Crystal  Space group  System  Theory  Result
Ba2 Se3 Sr2 Te1  P4/mmm  periodic 1/1 multilayer  PBE+D3  harmonic average of the effective mass of holes over crystal directions 0.419 m_0
Cd4TeSSe2  P3m1  1 + 1 superlattice  Stillinger-Weber (force field)  ΘD (elastic) 243.8 K